DFT results

At the ωB97M-V//ωB97X-D3(BJ) level, gaseous Fe(CO)5 (name: pentacarbonyliron) (remark: not checked against measurements; the double hybrid and the other functionals disagree) shows an EA_ad (anion is a loosely bound fragment complex) of 0.68 eV.
At the RPBE ΔSCF on r²SCAN+rVV10 geometries level, a C atom (bonded to 3 H and N; one of 3 alike) of intact adsorbed AlH3(NMe3) on 1 ML H(fcc)/Ru(0001) (coverage 0.99 per nm²) (remark: not checked against measurements; the hole is probably overscreened in this small cell; a charge-transfer final state, so the main line may lie higher) shows a core-level C 1s binding-energy shift (relative to C bonded to 3 H and N in gaseous AlH3(NMe3), after adding the adsorbate-free surface's work function) of -0.23 eV.
At the ωB97M-V/C-PCM//B3LYP-D4 level, Si-Si oxidation in SiHF2-SiH3 (Si cluster model) by aqueous H2O2 + NH3 (3 further explicit waters, etchant at 1 mol/L, its parts already together, multistep oxidation) (remark: this method missed its lab check; the change with temperature is unreliable) shows a decadic logarithm of the Eyring–Polanyi rate per bond in s⁻¹ at 80 °C with the pre-formed etchant complex at 1 mol dm⁻³ of 6.6.
According to DFT-HSE06, C on O's site next to Mg on Ga's site in beta-Ga2O3 (C2/m) (charge +2, spin 1/2, on the O site with 3 Ga at a mean 1.91 Å and the Ga site with 6 O at a mean 2.00 Å, about C1 symmetry, nucleus: O with 1 C at 1.40 Å and 2 Ga at 1.95 to 2.05 Å, 1.4 Å from the atom with the most spin) has a spin-up minus spin-down p occupation in the atom's PAW sphere of 0.065 electrons.